compound; symmetry; case; measured; theory; remark; result
surface reaction CH₃CH(CH₃)NCHCHNC(CH₂)CH₃_ads → CH₃CH(CH₃)NCHCHNC(CH)CH₃_ads + H_ads on CoAl(110), Al/Co termination; -; -; -; r2SCAN+rVV10//rev-vdW-DF2; "the same calculation in rev-vdW-DF2 missed its lab check; the program warned about an electronic state; the slab's lower magnetic state isn't used"; "forward activation barrier from the adsorbed reactant 0.25 eV; TS energy vs. gas-phase reactant -4.20 eV"
non-crystalline InGaZnO₄ formed by cooling at 270 kelvin per picosecond; -; "In atom (with a share of the trapped electrons; neighbours O at 2.10, 2.14, 2.27, 2.28 and 2.35 Å; nearest metal Ga at 3.02 Å; 2.06 Å from the defect) at an O vacancy (charge 0; the missing O was bonded to 2 In and 1 Ga; nearest metals In at 1.7 Å, In at 2.1 Å, Ga at 2.4 Å, Ga at 3.1 Å and Ga at 3.4 Å)"; -; r2SCAN; "such values missed their lab check, which had only other elements; a learned potential made the glass; the structure isn't a minimum in HSE06; the sign means little, as η is near 1"; "¹¹⁵In C_Q -227 MHz; electric-field-gradient (EFG) asymmetry η 0.87"
surface of dried amorphous SiO₂, with exposed Si atoms under strain and 1.4 free OH per square nanometre; -; "surface Si atom (bonded to 3 O, and to N of the adsorbate; 1.5 Å below the adsorbate-free surface's top heavy atom) beside reacted Zr(NEtMe)4 (split into C9H24N3Zr (on O and Si) and C3H8N (on Si)), coverage 0.69 per nm²"; -; r2SCAN on r2SCAN+rVV10 geometries; "one small patch, and a learned potential made the glass; the surface is metastable, as it has a lower form; other products may be lower"; "ground-state Bader charge of Si 3.18 e; Si Bader charge (core-hole state, incl. hole charge) 3.29 e"
W(110) (clean surface); -; "tetrakis(dimethylamido)hafnium adsorbed on a full inhibitor layer of hexanethiol (bound by HexSH → C6H13S* + ½ H2; 6.1 per nm²), less one molecule per cell,, 1.48 nm² cell"; -; transition-state theory on optB88-vdW//r2SCAN+rVV10; "not checked against measurements; the reference layer relaxed to a lower form; with estimated vibrations"; "Arrhenius Ea for molecular desorption at 250 °C 0.92 eV; 150 °C rate constant for desorption as the intact molecule, as log10(k/s⁻¹) 8.2; 250 °C rate constant for desorption as the intact molecule, as log10(k/s⁻¹) 10.3; 350 °C rate constant for desorption as the intact molecule, as log10(k/s⁻¹) 11.7"
gas-phase ligand exchange Pt(CH3)3Cp + AlH3 → PtH(CH3)2Cp + AlH2(CH3); -; -; -; transition-state theory with Eckart tunneling on PW6B95-D3(BJ)//ωB97X-D3(BJ); not checked against measurements; "log10 rate constant (cm3 molecule-1 s-1, 100 °C, high-P limit) -19.2; log10 rate constant (cm3 molecule-1 s-1, 200 °C, high-P limit) -18.3; log10 rate constant (cm3 molecule-1 s-1, 300 °C, high-P limit) -17.6; log10 rate constant (cm3 molecule-1 s-1, 400 °C, high-P limit) -17.1"
organosilicate glass (SiCOH) with 25% of the bridging O atoms replaced by CH₂ (Si₃₂C₁₆O₄₈H₃₂ supercell); -; reaction Si-O + HF → Si-F + H-O of one molecule with one Si-O bond, at one 1.62 Å bond picked for a low product, with the attacked Si bonded to 4 O, and the leaving O to 2 Si at an angle of 162° to the bond; -; PBE0-D3(BJ) on r2SCAN+rVV10 geometries; "the same calculation in r2SCAN+rVV10 missed its lab check on reaction energies; the glass is a bond-switching model"; net reaction energy E_rxn (reference: molecule in vacuum and empty glass matrix, negative values favorable) -0.49 eV
gas-phase dissociation B(vinyl)2 → B(vinyl) + C2H3; -; -; -; PBE0-D3(BJ)//ωB97X-D3(BJ); not checked against measurements; D_0 4.42 eV
one H2 molecule on free-standing monolayer h-BN with a ten-atom hole (two fused rings) whose 8 rim atoms each carry one H; -; the relaxed defect's two sides differ, and one is called the upper; -; transition-state theory on RPBE-D3(0) on r2SCAN+rVV10 geometries; "not checked against measurements; rough, by a factor of ten or more; no tunnelling"; "log10 of the number of permeation-barrier crossings per pore per second from feed gas at 1 bar and 25 °C 8.0; log10 of the number of permeation-barrier crossings per pore per second from feed gas at 1 bar and 400 °C 8.0"
chlorinated monoclinic HfO2(-111), with 9.2 Cl per nm²; -; reaction Hf* + 4 Cl* + 4 HCOOH(g) → Hf vacancy + Hf(HCOO)4(g) + 4 HCl(g) at a top Hf atom (originally bonded to 4 O and 3 Cl), 1.31 nm² cell; -; rev-vdW-DF2//r2SCAN+rVV10; "r2SCAN+rVV10 missed its lab check on which materials etch; includes the strain of a crowded layer; may include a rearrangement of the surface"; net reaction energy per atom removed 0.87 eV
intermetallic Ni₂Al₃; P3̄m1; Niᵢ; -; r2SCAN; not checked against measurements; "ΔVm for basal-plane hops 4.7 Å3; in-plane attempt frequency ν* (Vineyard), basal plane 9.6 THz; modulus of the saddle-point imaginary phonon frequency for migration perpendicular to the c axis 3.3 THz"
amorphous In-Ga-Zn oxide (In:Ga:Zn = 4:1:1); -; "In atom (bonded to 5 O; 3.07 Å from the defect) at an O vacancy holding one H (charge +1; as H on metal; the missing O was bonded to 3 In and 1 Ga; nearest metals In at 2.2 Å, In at 2.2 Å, In at 2.3 Å, Ga at 2.4 Å and In at 3.1 Å)"; -; r2SCAN; "not checked against measurements; a learned potential made the glass; without the cell's charged background, about 0.2 eV higher per unit of positive charge; with the core hole its sign may differ"; "initial-state In 1s binding energy relative to the average for indium in the defect-free film -0.02 eV; initial-state contribution to the In 1s binding energy shift, referenced to the same atom with no defect present 0.19 eV"
diamond-cubic germanium; -; Cr_Ge, net spin 2 μB at charge 0 and 3 μB at charge -1; Ge (Fd-3m): defect level above the valence band = 0.12 eV (for Cr, 300 K, acceptor); HSE06; may be a broken-symmetry spin state; "(0/−) acceptor level above the valence band 0.36 eV; (0/−) acceptor level below the conduction band 0.44 eV"